Simulation summary

Q: What does PBEsol give for orthorhombic Cd₃F₂Br₂Cl₂ [Fmmm] (-1% [010] uniaxial strain)?
A: The volume is 27.9 Å^3/atom.